First-principles data

CeNb3O9 (Pna2_1, no. 33) by r2SCAN => density ρ 5.95 g/cm3, energy above the convex hull of competing phases -1 meV per atom, energy of cohesion 6.88 eV atom⁻¹